Computed values

With MS-B86bl, we obtain for Mn7Os (I4/mmm) a density of states N(E) averaged over approximately E_F ± 0.2 eV of 0.975 states/eV per atom, a degree of spin polarisation around E_F of -11.15 % and a maximum local spin moment of 2.608 μ_B.
Calculations on SnTe (P63/mmc) (started as NiAs type) with DFT (PBEsol) yield a density of states N(E) averaged over approximately E_F ± 0.2 eV of 0.199 states/eV per atom and a mean Fermi speed of 6.666 10⁵ m/s.
With PBEsol+SOC, we obtain for MoRh (P4/mmm) (-1.6% biaxial strain in the (001) plane) a density of states N(E) averaged over approximately E_F ± 0.2 eV of 0.563 states/eV per atom and a mean Fermi speed of 6.972 10⁵ m/s.
With HSE06 hybrid DFT, we obtain for Y2ScInN (P4/mmm) a density of states N(E) averaged over approximately E_F ± 0.2 eV of 0.395 states/eV per atom.
Calculations on VSe (P63/mmc) (+2.4% uniaxial strain along [1-100]) with LDA (VWN) (remark: not the ground state) yield a density of states N(E) averaged over approximately E_F ± 0.2 eV of 1.166 states/eV per atom, a mean Fermi speed of 2.091 10⁵ m/s, a degree of spin polarisation around E_F of 62.75 % and a maximum local spin moment of 2.152 μ_B.
Calculations on La2Pd2Au3 (C2/m) (-0.75% biaxial strain in the (010) plane) with r2SCAN meta-GGA yield a density of states N(E) averaged over approximately E_F ± 0.2 eV of 0.415 states/eV per atom, a strain energy of 0.715 meV atom⁻¹ and a mean in-plane stress σ_∥ (positive = tensile) of -0.706 GPa.
With DFT-LDA, we obtain for Y2TiIrSi2 (P-4m2) a density of states N(E) averaged over approximately E_F ± 0.2 eV of 1.144 states/eV per atom and a maximum local spin moment of 0.000 μ_B.
Calculations on MgSnSe2 (P-6m2) (on the lattice of MgZnSe2) with WC yield a density of states N(E) averaged over approximately E_F ± 0.2 eV of 0.078 states/eV per atom.